DFT results

According to the relaxation of a second structure type (r²SCAN), rocksalt rubidium iodide has a DFT-calculated energy gap of the sphalerite-type polymorph of 4.36 eV. At the the relaxation of a second structure type (r²SCAN+rVV10) level, CaPo [Fm-3m] shows a DFT-calculated energy gap of the sphalerite-type polymorph of 2.70 eV.